First-principles data

1. Rb2CsIrCl6 (I4/m): DFT (PBEsol) (remark: without LO-TO splitting) highest phonon wavenumber at q = 0 (without LO–TO splitting) 333 cm^-1
2. Rb4HIBr2 (P2/m, monoclinic): hybrid DFT (HSE06) (remark: without LO-TO splitting) highest phonon wavenumber at q = 0 (without LO–TO splitting) 375 cm^-1
3. Sn2Cs2Cl5I (Amm2, orthorhombic), (001) biaxial strain, ε = +2%: MACE-MPA-0 (machine-learned potential) (remark: without LO-TO splitting) highest phonon wavenumber at q = 0 (without LO–TO splitting) 258 cm^-1
4. D022 TaAl3 (I4/mmm), +2% biaxial strain in the (001) plane, other dimensions held: MACE-MPA-0 (machine-learned potential) (remark: without LO-TO splitting) highest phonon wavenumber at q = 0 (without LO–TO splitting) 322 cm^-1